r2SCAN meta-GGA predicts that Sc3CoGe2 (Pnma) has a Co magnetic moment of 0.99 Bohr magnetons.